| compound | system | method | remark | X-ray absorption cross-section σ at O K-edge peak 1 of 3 [Mb] | cross section at the 2nd of 3 maxima in the O K-edge NEXAFS [Mb] | O K-edge NEXAFS cross section at the 3rd of 3 maxima [Mb] |
|---|---|---|---|---|---|---|
| InGaZnO₄ in a low-density amorphous state at 4.75 g/cm³ | O atom (neighbours Ga at 1.91 Å (which has 4 O), Zn at 2.07 Å (4 O), Zn at 2.09 Å (4 O), Zn at 2.12 Å (4 O)), defect-free, quenched sample 1, 1 eV broadening, energy scale calibrated to ZnO's measured peak | r²SCAN with half a core hole | not checked against measurements; a learned potential made the glass | 1.17 | 0.98 | 0.94 |